We ran PBE on ordered AlSb0.5As0.5 (Pmn2_1, no. 31) (2/2 superlattice) (remark: doubtful) and found that its average high-frequency dielectric constant is 11.22 and its zero-frequency electronic refractive index (directional average) is 3.350.
We ran LDA on a sheet of Ge2SbBiSe5 (two layers, turned 180°, Se over a deeper Se) (remark: doubtful) and found that its electron affinity is 5.01 eV.
When KTaO3 (Pm-3m) is calculated with HSE06@PBE, the calculated energy gap is 3.85 eV. In experiments on it, the band gap is 3.65 eV (cubic perovskite, 77 K, second of two analyses of same data, Faraday effect).
We ran PBEsol on ErAu (Cmcm, no. 63) and found that its net magnetization is 1.24 μ_B/atom.